Relaxed structures from a DFT study of interstitial H in amorphous In-Hf-Zn oxide (In:Hf:Zn = 3:1:2)

They can include metastable forms and reference structures, such as a clean host or a free molecule. Learned potentials proposed many of the starting structures, and made any amorphous part.

A periodic cell (HHf10In30O85Zn20, charge -1), relaxed in HSE06:
146
Lattice="12.2033 0 0 0 12.2033 0 0 0 12.2033" pbc="T T T"
O 1.276 2.319 0.021
O 6.657 8.308 0.365
O 11.58 10.814 0.416
O 8.305 1.353 0.689
In 10.251 5.539 0.715
Zn 3.094 2.027 0.792
O 3.131 5.467 0.886
O 1.425 8.652 1.124
O 2.282 12.165 1.13
Hf 1.155 6.284 1.232
O 8.345 6.265 1.283
In 6.535 0.453 1.444
O 5.117 2.067 1.418
Zn 8.862 3.014 1.434
In 5.342 9.326 1.466
O 7.63 10.633 1.516
O 11.471 7.075 1.625
In 8.396 8.412 1.569
In 0.198 2.932 1.721
O 5.842 5.64 1.769
In 11.728 9.215 1.823
O 10.524 3.874 2.008
O 5.065 11.19 2.329
O 0.815 4.743 2.493
O 12.119 1.031 2.611
O 2.428 2.371 2.618
O 7.721 3.815 2.735
Hf 4.09 5.98 2.658
O 4.306 8.058 2.667
Zn 2.502 8.861 2.713
O 9.857 9.3 2.791
In 1.977 0.324 3.118
O 2.153 6.837 3.051
In 8.633 11.206 3.212
O 7.453 0.862 3.306
Zn 4.342 2.389 3.27
Hf 7.373 5.793 3.268
O 7.401 7.898 3.4
O 2.779 10.434 3.813
Zn 1.814 3.835 3.945
O 9.376 6.025 3.868
O 0.173 8.87 3.891
O 3.622 4.462 3.98
O 9.711 2.458 4.231
In 10.732 4.445 4.226
O 3.711 0.66 4.304
Hf 7.621 2.564 4.345
O 5.464 6.179 4.284
In 10.465 7.774 4.27
Hf 4.789 11.104 4.319
O 10.146 11.751 4.444
Hf 11.256 1.24 4.475
O 7.076 10.785 4.549
O 5.618 2.755 4.631
O 0.152 3.052 4.554
Zn 1.087 7.123 4.626
O 0.835 12.137 4.912
O 7.282 4.602 5.139
O 11.723 6.242 5.219
Zn 4.108 7.594 5.15
In 7.211 8.796 5.312
O 4.993 9.283 5.31
In 1.494 10.086 5.512
H 1.313 0.397 5.634
Hf 5.136 4.511 5.601
O 9.4 8.796 5.727
O 2.254 8.134 5.841
Zn 10.343 10.532 5.99
O 5.306 12.053 6.125
O 7.956 1.86 6.317
O 10.08 4.257 6.337
O 3.864 6.086 6.422
In 7.45 11.982 6.404
In 3.589 1.121 6.537
O 11.299 1.323 6.617
O 3.981 3.241 6.74
O 7.343 7.22 6.734
O 12.027 9.947 6.684
In 8.199 5.248 6.89
O 2.904 10.971 6.911
Zn 9.763 2.482 7.015
O 1.047 4.273 7.119
In 0.978 2.161 7.159
O 7.012 9.953 7.165
In 11.564 5.512 7.303
O 9.31 11.454 7.328
In 4.937 10.253 7.367
Zn 5.568 6.861 7.532
O 5.947 4.976 7.555
Zn 9.041 8.09 7.557
In 2.922 4.545 7.912
In 2.543 7.718 7.879
O 9.669 6.304 8.038
O 4.629 8.337 8.226
Zn 10.684 0.238 8.346
O 0.364 7.157 8.308
O 7.024 0.177 8.471
Zn 7.67 2.016 8.502
O 3.817 0.896 8.638
O 8.066 3.943 8.582
In 12.026 9.278 8.598
Zn 8.139 10.569 8.761
Zn 2.655 11.219 8.925
O 9.636 1.792 9.011
O 3.137 6.2 9.078
O 9.762 9.1 9.112
O 1.963 9.287 9.113
O 0.87 1.858 9.265
Zn 6.393 4.676 9.435
O 11.456 4.667 9.403
O 4.607 10.732 9.463
O 11.585 11.209 9.496
In 5.539 0.44 9.845
Zn 2.752 1.983 9.832
In 9.356 4.963 9.875
O 2.682 3.916 10.031
O 7.226 9.401 10.112
O 7.543 6.19 10.277
In 5.232 8.88 10.284
In 12.107 6.553 10.357
O 6.931 2.003 10.493
Zn 8.661 7.9 10.45
In 0.104 3.213 10.642
O 12 8.735 10.732
O 1.974 11.318 10.848
O 9.033 11.684 10.814
Hf 3.444 5.575 11.003
O 10.129 6.533 11.048
O 4.811 7.022 11.039
Hf 10.528 10.263 10.969
Hf 9.127 1.587 11.053
O 5.347 4.491 11.091
O 3.982 1.415 11.281
In 1.843 9.103 11.28
O 1.764 6.862 11.368
O 11.11 1.533 11.524
O 9.283 3.664 11.576
Zn 7.617 10.535 11.704
Zn 5.601 2.715 11.798
O 5.894 11.694 11.822
In 0.559 0.258 11.967
O 9.31 9.051 12.001
O 3.928 9.498 12.007
In 3.759 11.576 12.002
O 0.061 4.974 12.08
In 6.524 6.208 12.102

A periodic cell (HHf10In30O85Zn20, charge -1), relaxed in r2SCAN:
146
Lattice="12.2033 0 0 0 12.2033 0 0 0 12.2033" pbc="T T T"
O 6.554 8.322 0.396
O 11.527 10.807 0.53
O 8.067 1.441 0.608
In 10.111 5.497 0.653
Zn 3.044 2.03 0.785
O 3.007 5.346 0.912
O 1.376 8.49 1.154
O 2.308 12.161 1.202
Hf 1.043 6.156 1.293
O 8.251 6.249 1.302
O 5.074 2.004 1.435
In 12.05 2.94 1.356
Zn 8.618 3.03 1.435
In 6.479 0.369 1.524
O 7.697 10.681 1.515
O 11.374 6.979 1.65
In 8.311 8.427 1.574
In 5.195 9.195 1.587
O 5.753 5.637 1.706
In 11.668 9.132 1.815
O 10.262 3.871 2.014
O 5.107 11.073 2.444
O 12.053 1.159 2.507
O 0.537 4.572 2.587
Hf 4.011 5.884 2.647
O 2.54 2.309 2.654
O 7.532 3.749 2.811
Zn 2.314 8.792 2.805
O 9.813 9.233 2.838
O 4.156 7.958 2.856
O 2.035 6.643 3.075
In 2.08 0.298 3.204
Hf 7.33 5.761 3.225
In 8.676 11.168 3.246
Zn 4.408 2.305 3.329
O 7.472 0.84 3.351
O 7.3 7.865 3.37
Zn 1.79 3.684 3.835
O 0.204 8.847 3.849
O 2.804 10.381 3.755
O 3.624 4.381 3.977
O 9.282 5.964 3.979
In 10.831 4.431 4.141
O 5.483 6.058 4.223
In 10.446 7.726 4.277
O 3.862 0.621 4.368
Hf 11.411 1.113 4.412
Hf 7.602 2.503 4.422
O 9.746 2.454 4.371
Hf 4.786 11.003 4.475
O 10.171 11.72 4.508
O 7.194 10.679 4.613
Zn 1.108 7.149 4.705
O 0.239 2.986 4.802
O 0.872 0.003 4.855
O 5.561 2.641 4.861
Zn 4.06 7.624 5.083
O 7.201 4.532 5.234
O 11.718 6.256 5.184
In 7.239 8.665 5.327
O 5.133 9.152 5.388
Hf 5.096 4.523 5.518
In 1.532 10.263 5.502
O 9.403 8.714 5.794
O 2.251 8.216 5.857
Zn 10.393 10.459 6.02
O 5.602 11.958 6.191
O 10.189 4.31 6.335
O 3.877 6.112 6.334
O 7.998 1.791 6.364
O 3.358 10.983 6.373
In 7.664 11.843 6.446
O 2.914 2.805 6.455
In 3.901 0.961 6.582
O 11.367 1.317 6.649
Zn 9.821 2.454 6.585
O 12.101 9.977 6.701
In 8.346 5.302 6.775
O 7.137 7.034 6.778
In 0.815 2.592 6.903
O 1.102 4.631 7.205
In 11.535 5.687 7.319
O 7.233 9.766 7.29
In 5.109 10.141 7.437
O 9.489 11.456 7.404
O 5.266 4.521 7.677
Zn 5.43 6.623 7.665
Zn 8.795 8.221 7.683
In 3.055 4.432 7.917
In 2.512 7.685 7.878
O 9.621 6.442 8.033
H 2.144 0.184 8.142
O 0.326 7.296 8.327
O 4.654 8.277 8.32
Zn 10.85 0.391 8.373
Zn 7.868 1.982 8.422
O 7.935 4.02 8.436
O 4.418 1.651 8.497
O 7.183 0.122 8.552
In 12.006 9.389 8.642
Zn 8.278 10.684 8.926
O 0.914 2.01 8.979
O 3.15 6.162 9.071
O 1.989 9.291 9.133
Zn 2.481 11.181 9.071
O 9.698 1.833 9.154
O 9.749 9.172 9.214
Zn 6.154 3.949 9.363
O 11.396 4.758 9.401
O 4.513 10.853 9.413
Zn 2.804 1.873 9.597
O 11.577 11.297 9.602
In 5.604 0.513 9.82
In 9.208 5.018 9.819
O 2.567 3.88 10.056
O 7.18 9.485 10.176
O 7.497 6.326 10.251
In 12.009 6.638 10.332
O 6.83 2.238 10.367
In 5.202 8.904 10.353
In 0.41 3.384 10.455
Zn 8.598 7.952 10.503
O 11.988 8.782 10.781
O 9.031 11.736 10.901
Hf 3.379 5.55 11.017
O 10.072 6.553 11.047
Hf 10.504 10.304 11.044
O 1.891 11.22 10.999
Hf 9.197 1.663 11.117
O 5.237 4.451 11.092
O 4.671 7.048 11.133
O 3.898 1.377 11.198
In 1.834 9.036 11.348
O 1.635 6.754 11.391
O 9.153 3.756 11.576
Zn 7.569 10.602 11.746
O 11.061 1.612 11.837
O 5.873 11.742 11.812
Zn 5.55 2.687 11.87
In 6.452 6.177 12.023
In 3.745 11.588 12.005
O 1.303 2.279 12.122
O 9.31 9.04 12.053
O 3.897 9.492 12.053
In 0.542 0.24 12.157
O 12.185 4.788 12.169

A periodic cell (HHf10In30O85Zn20, charge -1), relaxed in HSE06:
146
Lattice="12.2033 0 0 0 12.2033 0 0 0 12.2033" pbc="T T T"
In 0.534 0.231 0.002
O 6.544 8.335 0.45
O 11.541 10.771 0.529
O 8.026 1.47 0.587
In 10.122 5.511 0.665
Zn 3.027 2.025 0.783
O 3.028 5.379 0.895
O 1.377 8.494 1.149
O 2.317 12.159 1.208
In 12.034 2.941 1.342
Hf 1.056 6.146 1.283
O 8.264 6.269 1.305
O 5.075 1.99 1.426
Zn 8.612 3.054 1.417
In 6.482 0.368 1.521
O 7.726 10.709 1.525
O 11.395 6.974 1.625
In 8.3 8.448 1.598
In 5.138 9.208 1.561
O 5.77 5.646 1.701
In 11.665 9.11 1.82
O 10.27 3.88 2.007
O 12.075 1.174 2.505
O 5.127 11.058 2.457
O 0.551 4.561 2.563
Hf 4.028 5.888 2.643
O 2.553 2.295 2.657
O 7.543 3.753 2.817
Zn 2.297 8.774 2.817
O 9.822 9.219 2.842
O 4.155 7.96 2.85
O 2.045 6.633 3.075
In 2.1 0.297 3.207
Hf 7.353 5.77 3.215
O 7.481 0.848 3.341
Zn 4.421 2.302 3.318
In 8.676 11.181 3.261
O 7.353 7.857 3.417
Zn 1.795 3.679 3.814
O 0.203 8.825 3.84
O 2.803 10.374 3.76
O 3.64 4.381 3.965
O 9.314 5.951 3.951
In 10.832 4.427 4.149
O 5.502 6.051 4.203
In 10.432 7.717 4.284
O 3.864 0.617 4.376
Hf 11.433 1.117 4.405
Hf 7.61 2.506 4.42
O 9.759 2.453 4.372
Hf 4.78 10.999 4.479
O 10.2 11.719 4.476
O 7.219 10.69 4.64
Zn 1.1 7.14 4.705
O 5.578 2.653 4.842
O 0.24 2.995 4.805
O 0.882 12.196 4.837
Zn 4.053 7.638 5.088
O 7.22 4.537 5.241
O 11.708 6.257 5.193
In 7.247 8.678 5.347
O 5.144 9.154 5.385
Hf 5.117 4.53 5.5
In 1.533 10.261 5.503
O 9.411 8.709 5.799
O 2.244 8.21 5.871
Zn 10.397 10.465 6.006
O 5.585 11.952 6.196
O 10.182 4.316 6.337
O 3.895 6.103 6.308
O 8 1.787 6.367
O 3.35 10.973 6.37
O 2.899 2.785 6.484
In 7.642 11.849 6.467
In 3.87 0.937 6.589
O 11.38 1.323 6.648
Zn 9.827 2.451 6.551
O 12.108 9.982 6.701
In 8.34 5.288 6.803
O 7.148 7.03 6.788
In 0.812 2.6 6.915
O 1.097 4.633 7.206
In 11.531 5.682 7.322
O 7.209 9.769 7.297
In 5.099 10.147 7.428
O 9.471 11.446 7.384
Zn 5.417 6.64 7.647
O 5.259 4.524 7.671
Zn 8.813 8.197 7.678
In 3.056 4.458 7.886
In 2.49 7.71 7.893
O 9.626 6.42 8.042
H 2.114 0.181 8.111
O 0.31 7.303 8.324
O 4.63 8.294 8.302
Zn 10.819 0.377 8.363
Zn 7.875 1.978 8.441
O 4.404 1.599 8.489
O 7.947 4.026 8.459
O 7.181 0.112 8.564
In 11.989 9.389 8.635
Zn 8.257 10.66 8.926
O 0.928 2.047 8.985
O 3.152 6.177 9.045
O 1.965 9.295 9.146
Zn 2.458 11.186 9.077
O 9.695 1.812 9.18
O 9.729 9.16 9.219
Zn 6.155 3.971 9.369
O 11.415 4.768 9.408
O 4.503 10.856 9.402
Zn 2.816 1.893 9.589
O 11.551 11.271 9.586
In 5.601 0.507 9.817
In 9.224 5.005 9.841
O 2.591 3.909 10.041
O 7.153 9.468 10.192
O 6.787 2.243 10.337
O 7.52 6.305 10.289
In 12.008 6.647 10.326
In 5.174 8.928 10.325
In 0.471 3.434 10.445
Zn 8.598 7.941 10.524
O 11.977 8.776 10.77
O 9.024 11.715 10.913
Hf 3.395 5.579 11
Hf 10.497 10.29 11.048
O 1.869 11.229 11.012
Hf 9.218 1.634 11.141
O 5.234 4.473 11.102
O 10.09 6.536 11.055
O 4.69 7.074 11.108
O 3.885 1.38 11.2
O 1.634 6.761 11.374
In 1.804 9.054 11.354
O 9.181 3.736 11.576
Zn 7.556 10.588 11.756
O 5.851 11.739 11.816
O 11.034 1.535 11.917
Zn 5.546 2.69 11.861
In 6.448 6.208 12.031
O 3.877 9.508 12.031
In 3.729 11.601 11.985
O 1.276 2.274 12.113
O 9.295 9.036 12.063
O 12.202 4.783 12.162

A periodic cell (HHf10In30O85Zn20, charge -1), relaxed in r2SCAN:
146
Lattice="12.2033 0 0 0 12.2033 0 0 0 12.2033" pbc="T T T"
O 0.095 5.074 0
O 1.326 2.424 0.161
O 6.679 8.261 0.297
In 0.439 0.384 0.391
O 11.463 10.808 0.647
In 10.189 5.383 0.672
O 8.475 1.309 0.833
Zn 3.147 2.008 0.824
O 3.079 5.629 0.858
O 2.486 0.073 1.225
O 1.394 8.551 1.214
O 8.367 6.215 1.299
Hf 1.086 6.313 1.265
In 5.457 9.573 1.264
In 6.541 0.501 1.448
O 5.124 2.129 1.396
In 8.386 8.355 1.542
O 7.585 10.586 1.481
O 5.899 5.536 1.656
O 11.376 7.034 1.742
Zn 9.171 2.637 1.999
In 0.45 3.1 1.98
In 11.694 9.155 1.953
O 10.662 3.877 2.094
O 4.474 8.143 2.318
O 12.082 1.039 2.416
O 5.123 11.267 2.402
Hf 4.205 6.107 2.528
Zn 2.706 8.901 2.586
O 2.439 2.394 2.734
O 7.715 3.689 2.809
O 1.028 4.971 2.754
O 9.784 9.274 2.833
In 2.101 0.311 3.236
Hf 7.405 5.702 3.192
In 8.564 11.127 3.22
Zn 4.455 2.457 3.256
O 7.374 0.825 3.379
O 7.533 7.8 3.436
O 2.521 7.058 3.49
O 3.904 4.423 3.661
O 2.813 10.39 3.785
O 9.328 5.852 4.019
O 0.043 8.775 3.987
O 9.709 2.343 4.122
Zn 2.068 3.793 4.249
O 5.585 6.207 4.163
O 3.869 0.691 4.298
In 10.81 4.365 4.288
In 10.335 7.66 4.282
Hf 4.797 11.048 4.345
Hf 11.35 1.071 4.438
O 0.22 2.952 4.439
O 10.08 11.699 4.448
Hf 7.597 2.494 4.467
O 7.039 10.669 4.573
Zn 1.028 7.056 4.679
O 0.763 12.052 4.732
O 5.569 2.613 4.946
Zn 3.709 7.747 5.07
O 7.197 4.529 5.195
O 11.7 6.158 5.297
In 7.062 8.64 5.326
O 4.923 9.198 5.318
Hf 5.067 4.674 5.434
In 1.263 10.091 5.357
O 9.281 8.663 5.781
Zn 10.253 10.4 5.925
O 3.325 3.531 5.969
O 1.991 8.202 6.014
O 3.849 6.207 6.23
O 5.35 11.992 6.181
In 4.103 1.538 6.333
O 8.048 1.772 6.355
O 10.122 4.141 6.357
In 7.467 11.877 6.41
O 11.358 1.239 6.58
O 2.915 10.81 6.647
O 11.927 10.03 6.732
In 8.308 5.216 6.777
O 7.169 7.046 6.839
In 1.175 1.891 7.012
Zn 9.855 2.388 7.035
H 2.622 11.669 6.995
O 6.945 9.842 7.201
O 0.994 4.048 7.255
O 9.29 11.337 7.306
In 11.608 5.395 7.379
Zn 5.333 6.798 7.545
In 4.874 10.3 7.46
Zn 8.848 8.004 7.607
In 2.944 4.631 7.74
O 5.269 4.767 7.666
O 9.68 6.238 8.026
In 2.376 7.939 8.024
Zn 10.543 0.201 8.3
O 4.501 8.386 8.279
O 4.547 1.783 8.399
O 0.276 7.132 8.383
O 7.142 0.135 8.511
Zn 7.689 2.016 8.491
O 7.886 3.973 8.472
In 11.755 9.162 8.568
Zn 8.118 10.5 8.762
O 9.652 1.823 9.019
O 2.995 6.238 9.003
O 9.638 9.032 9.085
O 1.701 9.57 9.145
O 1.214 1.443 9.231
Zn 6.23 4.634 9.342
O 11.492 11.185 9.439
Zn 1.199 11.659 9.387
O 11.473 4.556 9.498
O 4.516 10.948 9.492
Zn 3.066 2.138 9.578
In 5.631 0.53 9.829
In 9.291 4.909 9.822
O 2.43 3.931 10.057
O 7.165 9.429 10.125
O 7.481 6.153 10.192
In 5.155 8.961 10.271
In 12.036 6.506 10.415
Zn 8.605 7.885 10.475
O 7.041 2.011 10.619
In 0.356 3.064 10.562
O 11.869 8.748 10.794
Hf 3.339 5.627 10.946
O 4.744 7.036 10.944
O 9.068 11.728 10.867
O 5.208 4.48 11.026
O 10.048 6.495 11.041
Hf 9.188 1.666 11.147
Hf 10.555 10.333 11.137
O 4.005 1.432 11.163
O 1.595 11.295 11.234
O 1.713 6.938 11.31
In 1.727 9.117 11.319
O 11.21 1.493 11.437
O 9.344 3.694 11.552
Zn 7.639 10.598 11.656
Zn 5.638 2.782 11.802
In 3.636 11.621 11.752
O 3.841 9.551 11.921
O 5.864 11.663 11.881
In 6.461 6.206 12.003
O 9.283 9.076 11.971

A periodic cell (HHf10In30O85Zn20, charge -1), relaxed in HSE06:
146
Lattice="12.2033 0 0 0 12.2033 0 0 0 12.2033" pbc="T T T"
O 1.304 2.419 0.183
O 6.681 8.27 0.321
In 0.425 0.384 0.408
In 10.197 5.393 0.67
O 11.476 10.789 0.652
O 8.459 1.328 0.823
Zn 3.132 1.998 0.831
O 3.096 5.658 0.84
O 2.472 0.064 1.235
Hf 1.089 6.304 1.231
O 1.393 8.548 1.211
O 8.387 6.231 1.309
In 5.443 9.575 1.252
In 6.545 0.493 1.448
O 5.124 2.11 1.385
O 7.599 10.594 1.497
O 5.911 5.559 1.644
In 8.38 8.363 1.558
O 11.396 7.028 1.714
Zn 9.163 2.652 1.996
In 0.441 3.095 1.999
In 11.693 9.134 1.953
O 10.664 3.891 2.091
O 4.469 8.147 2.304
O 12.065 1.047 2.411
O 5.136 11.25 2.405
Hf 4.213 6.114 2.525
Zn 2.7 8.891 2.593
O 2.438 2.375 2.745
O 1.065 4.964 2.714
O 7.71 3.695 2.822
O 9.791 9.256 2.835
In 2.118 0.303 3.245
Zn 4.464 2.45 3.248
Hf 7.42 5.712 3.181
In 8.561 11.129 3.231
O 7.382 0.828 3.368
O 2.544 7.058 3.515
O 7.538 7.808 3.456
O 3.924 4.415 3.644
O 2.819 10.382 3.799
O 9.341 5.86 4.011
O 0.04 8.769 3.986
O 9.71 2.346 4.125
O 5.598 6.191 4.145
Zn 2.08 3.792 4.226
O 3.877 0.682 4.3
In 10.793 4.364 4.294
In 10.335 7.66 4.293
Hf 4.805 11.043 4.347
Hf 11.356 1.071 4.43
O 0.207 2.968 4.408
O 10.089 11.699 4.431
Hf 7.601 2.491 4.47
O 7.052 10.682 4.593
Zn 1.027 7.071 4.686
O 0.759 12.037 4.705
O 5.576 2.61 4.944
Zn 3.706 7.758 5.082
O 7.209 4.523 5.206
O 11.7 6.153 5.294
In 7.074 8.652 5.336
O 4.936 9.199 5.319
Hf 5.08 4.667 5.418
In 1.262 10.091 5.366
O 9.29 8.666 5.779
Zn 10.255 10.411 5.926
O 3.341 3.534 5.958
O 1.992 8.207 6.034
O 3.867 6.202 6.215
O 5.335 11.989 6.187
In 4.096 1.541 6.334
O 8.041 1.759 6.356
O 10.118 4.143 6.359
In 7.447 11.878 6.432
O 11.371 1.249 6.572
O 11.927 10.014 6.734
O 2.895 10.81 6.666
In 8.3 5.204 6.793
O 7.182 7.045 6.831
In 1.175 1.909 7.029
Zn 9.854 2.382 7.023
H 2.62 11.683 6.978
O 1.01 4.067 7.247
O 6.924 9.845 7.202
O 9.274 11.335 7.3
In 11.607 5.389 7.377
Zn 5.339 6.812 7.53
In 4.86 10.301 7.455
Zn 8.879 7.983 7.594
In 2.955 4.665 7.691
O 5.274 4.782 7.666
O 9.681 6.216 8.025
In 2.365 7.947 8.04
Zn 10.515 0.19 8.309
O 4.487 8.393 8.27
O 4.535 1.772 8.397
O 0.257 7.134 8.383
O 7.13 0.127 8.52
Zn 7.686 2.011 8.503
O 7.892 3.977 8.485
In 11.757 9.165 8.574
Zn 8.098 10.477 8.759
O 9.642 1.815 9.016
O 2.979 6.234 8.985
O 9.637 9.024 9.08
O 1.206 1.467 9.24
O 1.692 9.553 9.165
Zn 6.235 4.647 9.347
O 11.484 11.177 9.44
Zn 1.172 11.69 9.421
O 11.479 4.548 9.495
O 4.527 10.944 9.479
Zn 3.066 2.159 9.585
In 5.616 0.524 9.825
In 9.299 4.904 9.829
O 2.422 3.938 10.093
O 7.152 9.418 10.137
O 7.494 6.146 10.218
In 5.144 8.975 10.255
In 12.036 6.499 10.4
Zn 8.617 7.882 10.485
O 7.03 1.998 10.61
In 0.359 3.076 10.584
O 11.865 8.746 10.792
Hf 3.34 5.633 10.931
O 4.752 7.048 10.915
O 9.076 11.722 10.884
O 5.201 4.487 11.026
O 10.062 6.482 11.036
Hf 9.191 1.662 11.148
Hf 10.556 10.323 11.147
O 3.997 1.413 11.161
O 1.593 11.296 11.249
O 1.708 6.941 11.294
In 1.715 9.119 11.322
O 11.212 1.486 11.435
O 9.353 3.689 11.544
Zn 7.639 10.59 11.664
Zn 5.635 2.781 11.795
In 3.628 11.622 11.768
O 3.836 9.56 11.905
O 5.852 11.653 11.895
In 6.443 6.233 11.997
O 9.281 9.074 11.983
O 0.093 5.072 12.178

A periodic cell (Hf10In30O85Zn20), relaxed in r2SCAN:
145
Lattice="12.2033 0 0 0 12.2033 0 0 0 12.2033" pbc="T T T"
O 1.409 2.323 0.022
O 0.101 4.872 0.031
In 0.555 0.308 0.063
O 6.617 8.22 0.334
O 11.535 10.833 0.498
In 10.169 5.373 0.64
O 8.477 1.307 0.772
Zn 3.19 1.961 0.787
O 3.06 5.494 0.902
O 1.402 8.627 1.155
O 2.432 12.172 1.163
O 8.319 6.176 1.293
Hf 1.105 6.32 1.332
In 6.578 0.453 1.421
O 5.152 2.081 1.405
In 5.354 9.376 1.393
In 8.364 8.33 1.521
O 7.588 10.578 1.476
O 11.389 7.013 1.594
In 0.333 3.059 1.675
O 5.815 5.574 1.719
In 11.67 9.172 1.844
Zn 9.084 2.645 1.949
O 10.573 3.839 2.057
O 5.109 11.202 2.322
O 12.12 1.087 2.443
O 2.475 2.372 2.636
Hf 4.1 6.032 2.614
O 0.77 4.795 2.731
O 4.339 8.108 2.66
Zn 2.51 8.913 2.718
O 7.681 3.695 2.816
O 9.774 9.238 2.776
O 2.171 6.894 3.129
In 2.085 0.322 3.177
Hf 7.371 5.701 3.22
In 8.633 11.111 3.173
Zn 4.427 2.366 3.278
O 7.4 0.81 3.361
O 7.435 7.791 3.411
O 3.726 4.415 3.849
O 0.025 8.832 3.881
O 2.828 10.437 3.858
Zn 1.919 3.769 4.025
O 9.323 5.88 4.01
O 9.736 2.365 4.136
In 10.889 4.414 4.212
O 5.497 6.137 4.248
O 3.881 0.632 4.316
In 10.387 7.689 4.253
Hf 4.894 11.049 4.287
Hf 11.347 1.088 4.384
O 10.188 11.655 4.385
Hf 7.59 2.481 4.457
O 7.127 10.646 4.529
O 0.275 2.946 4.722
Zn 1.051 7.305 4.695
O 0.946 0.148 4.917
O 5.54 2.618 4.901
Zn 3.943 7.698 5.121
O 7.159 4.52 5.206
O 11.755 6.238 5.24
In 7.141 8.66 5.329
O 4.98 9.262 5.371
Hf 5.044 4.554 5.49
In 1.601 10.436 5.65
O 9.342 8.679 5.771
O 2.199 8.355 5.913
Zn 10.386 10.393 5.897
O 5.513 11.927 6.111
O 8.051 1.768 6.335
O 3.083 3.012 6.251
O 10.158 4.197 6.313
O 3.734 6.117 6.251
In 7.599 11.833 6.402
In 4.1 1.191 6.482
O 11.319 1.259 6.576
In 8.345 5.262 6.718
O 12.079 10.032 6.675
In 0.97 2.261 6.754
O 7.162 7.042 6.801
Zn 9.839 2.439 7.005
O 3.012 11.334 7.021
O 7.045 9.812 7.224
O 0.985 4.274 7.276
In 11.57 5.545 7.318
O 9.417 11.326 7.292
Zn 5.37 6.728 7.548
In 4.924 10.277 7.458
O 5.236 4.692 7.647
Zn 8.848 8.101 7.621
In 2.962 4.516 7.833
In 2.439 7.785 7.926
O 9.653 6.315 8.01
Zn 10.7 0.227 8.287
O 0.306 7.199 8.327
O 4.561 8.325 8.256
O 4.633 1.718 8.433
Zn 7.701 2.017 8.447
O 7.893 4 8.41
O 7.202 0.108 8.488
O 1.568 1.258 8.539
In 11.885 9.268 8.558
Zn 8.193 10.546 8.806
Zn 1.991 11.495 8.861
O 9.667 1.832 8.98
O 3.026 6.175 9.052
O 9.711 9.079 9.124
O 1.857 9.43 9.069
Zn 6.248 4.555 9.349
O 11.46 4.662 9.455
O 4.57 10.885 9.505
O 11.578 11.208 9.463
Zn 3.054 2.037 9.562
In 5.702 0.489 9.826
In 9.278 4.94 9.781
O 2.401 3.853 10.02
O 7.197 9.388 10.134
O 7.452 6.137 10.208
In 5.188 8.897 10.281
In 12.029 6.593 10.381
Zn 8.611 7.883 10.476
O 7.076 2.057 10.552
In 0.314 3.301 10.656
O 11.945 8.756 10.753
O 9.064 11.734 10.834
O 1.819 11.36 10.908
O 5.198 4.439 11.022
Hf 3.329 5.579 10.991
O 10.051 6.505 11.028
O 4.699 7.003 11.025
Hf 10.54 10.323 11.014
Hf 9.202 1.681 11.08
O 4.036 1.425 11.157
In 1.778 9.15 11.275
O 11.27 1.6 11.355
O 1.671 6.863 11.388
O 9.353 3.707 11.498
Zn 7.645 10.565 11.676
Zn 5.64 2.723 11.781
In 3.744 11.585 11.773
O 5.932 11.716 11.811
In 6.449 6.141 12.035
O 9.3 9.066 11.981
O 3.891 9.503 11.963
